Simulation summary

r2SCAN meta-GGA gives Mg3Co4Si4 [I-43m] a closest Co–Si contact distance of 2.13 angstrom and a closest Mg–Si contact distance of 2.81 angstrom.
r2SCAN meta-GGA predicts that TiNbSn [I4/mmm] has a nearest-neighbour Nb–Nb distance of 2.81 angstrom and a closest Ti–Sn contact distance of 2.81 angstrom.
r2SCAN meta-GGA predicts that SrMgAg2 [R-3m] has a closest Mg–Ag contact distance of 2.80 angstrom and a closest Sr–Ag contact distance of 3.21 angstrom.
r2SCAN meta-GGA gives orthorhombic CsCe2NiS5 [Immm, #71] a closest Ni–S contact distance of 2.27 angstrom, a closest Ce–S contact distance of 2.72 angstrom and a closest Cs–S contact distance of 3.58 angstrom.
r2SCAN meta-GGA predicts that tetragonal LaMn2P2 [I4/mmm, #139] has a closest Mn–P contact distance of 2.41 angstrom and a closest La–P contact distance of 3.20 angstrom.
r2SCAN meta-GGA gives FeRuTe4 [P2/m] a closest Fe–Te contact distance of 2.55 angstrom and a closest Ru–Te contact distance of 2.64 angstrom.
r2SCAN meta-GGA gives Ba2Sr3Pd2 [C2/m] a closest Sr–Pd contact distance of 3.12 angstrom and a closest Ba–Pd contact distance of 3.15 angstrom.
r2SCAN meta-GGA predicts that tetragonal FeNi2Pd9 [P4/mmm, #123] has a closest Ni–Pd contact distance of 2.69 angstrom, a closest Fe–Pd contact distance of 2.71 angstrom and a nearest-neighbour Pd–Pd distance of 2.71 angstrom.
r2SCAN meta-GGA gives K2PbHgF8 [P2/m] a closest Hg–F contact distance of 2.00 angstrom, a closest Pb–F contact distance of 2.07 angstrom and a closest K–F contact distance of 2.62 angstrom.
r2SCAN+rVV10 predicts that monoclinic TcH2Br6 [C2/c, #15] has a closest H–Br contact distance of 1.45 angstrom and a closest Tc–Br contact distance of 2.41 angstrom.
r2SCAN meta-GGA gives cubic NiPtCuIn [F-43m, #216] a closest Ni–In contact distance of 2.64 angstrom and a closest Pt–Cu contact distance of 2.64 angstrom.
r2SCAN+rVV10 gives monoclinic Li2BaGeTeS3 [Cm, #8] a closest Ge–S contact distance of 2.22 angstrom, a closest Li–S contact distance of 2.43 angstrom, a closest Ge–Te contact distance of 2.56 angstrom and a closest Ba–S contact distance of 3.19 angstrom.